First-principles data

Calculations on Si-Si bond cleavage in Si(SiH3)3-SiH3 (a cluster model of silicon) by OH⁻ in aqueous solution (3 added explicit waters, c(etchant) = 1 mol/L, along the associative path) with LC-ωPBE-D3(BJ)/SMD//B3LYP-D4 (remark: this method missed its lab check) yield a G_rel of the reactant complex (RC) at 25 °C, with the infinitely separated reactants set to zero of 36.6 kJ mol⁻¹, a G(TS1) − G(separated reactants) for Si–O formation at 25 °C of 62.2 kJ mol⁻¹, a Gibbs free energy of the first intermediate (adduct) relative to the separated reactants at 25 °C of 59.4 kJ mol⁻¹, a relative free energy of the bond-cleaved second intermediate bearing a new group on its center (25 °C, sum of isolated reactants set to zero) of 60.0 kJ mol⁻¹, a relative Gibbs energy of the third transition state (hydrogen transfer, 25 °C, separated reactants = 0) of 77.0 kJ mol⁻¹ and a ΔG(separated reactants → product complex) at 25 °C of -37.8 kJ mol⁻¹.

With HSE06-D3(BJ)//r2SCAN+rVV10, we obtain for the reaction O-H* + Zr(NMe2)4 → O-Zr(NMe2)3* + HNMe2 (first ligand exchange) on hydroxylated m-HfO2(001) (7.6 bridging OH nm⁻²) (calculated in a cell of 1.06 square nanometers) a theoretical E_LUMO − E_HOMO of the thin slab before the step (surface states counted) of 5.93 eV, a slab HOMO energy vs. vacuum before reaction of -7.85 eV, a position of the initial slab's lowest empty electronic state relative to E_vac of -1.92 eV, a theoretical E_gap (thin slab, incl. surface states, after reaction, any gas product removed) of 4.17 eV, an E_HOMO (slab, vs. vacuum, after reaction, any gas product removed) of -5.68 eV and a slab ε_LUMO referenced to the vacuum level (after the step, any evolved gas removed) of -1.51 eV.